Simulation summary

tetragonal Tl₂CuZnF₆ in No. 139 | DFT-HSE06 | calculated VBM–CBM gap: 3.63 eV
cubic KSrFeCmO₆ in No. 216 | DFT-HSE06 | calculated VBM–CBM gap: 0.10 eV
monoclinic Sr₆Te₃Se₂S in No. 12 | DFT-HSE06 | calculated VBM–CBM gap: 2.48 eV
tetragonal Cs₂GeBr₂Cl₄ in No. 139 | DFT-HSE06 | calculated VBM–CBM gap: 2.63 eV
orthorhombic RuBr₃ (ruthenium(III) bromide) in No. 59 | DFT-HSE06 | calculated VBM–CBM gap: 1.10 eV
RbAuThS3 in Cmcm | DFT-HSE06 | calculated VBM–CBM gap: 3.15 eV
Ti4PN2 in Cmcm | DFT-r2SCAN | calculated VBM–CBM gap: 0.00 eV
monoclinic Ca₂N₂Cl in No. 15 | DFT-HSE06 | calculated VBM–CBM gap: 0.00 eV
monoclinic Zn₂TiO₄ (zinc orthotitanate) in No. 5 | DFT-r2SCAN | calculated VBM–CBM gap: 2.60 eV [expt.: Zn2TiO4 (cubic inverse spinel, Fd-3m): optical gap 3.56 eV (direct Tauc plot, phase assigned within multiphase powder, diffuse reflectance Tauc plot)]
cubic ordered Hg₀.₇₅Zn₀.₂₅S in No. 215 | DFT-HSE06 | calculated VBM–CBM gap: 1.04 eV
monoclinic La₄Au₅Zn₃ in No. 6 | DFT-r2SCAN | calculated VBM–CBM gap: 0.00 eV
C7H12N4O5 in P21 | DFT-HSE06 | calculated VBM–CBM gap: 5.32 eV
monoclinic C₁₄H₁₈O₄ in No. 4 | DFT-HSE06 | calculated VBM–CBM gap: 4.37 eV
hexagonal Sr₃MnN₃ in No. 176 | DFT-HSE06 | calculated VBM–CBM gap: 0.00 eV
triclinic Hg₃GeO₄ in No. 1 | DFT-HSE06 | calculated VBM–CBM gap: 2.79 eV
hexagonal Nd(OH)₃ (neodymium hydroxide) in No. 176 | DFT-HSE06 (remark: 4f levels left out) | calculated VBM–CBM gap: 5.41 eV
triclinic C₃₄H₁₈O₂₀Sr₅ in No. 2 | DFT-HSE06 | calculated VBM–CBM gap: 4.66 eV
tetragonal YPd₆In in No. 123 | DFT-r2SCAN | calculated VBM–CBM gap: 0.00 eV
trigonal CsRbPbF₆ in No. 149 | DFT-HSE06 | calculated VBM–CBM gap: 5.84 eV
orthorhombic Mg₆Pb₂Ge in No. 71 | DFT-HSE06 | calculated VBM–CBM gap: 0.26 eV
hexagonal SrMg₃Au₂ in No. 191 | DFT-r2SCAN | calculated VBM–CBM gap: 0.00 eV
In3AlSb4 in P-43m | r2SCAN+rVV10 | calculated VBM–CBM gap: 0.59 eV
Fe3Sn in Pmmn | DFT-r2SCAN | calculated VBM–CBM gap: 0.00 eV
CsBa2Co2F11 in I-4m2 | r2SCAN+U | calculated VBM–CBM gap: 2.52 eV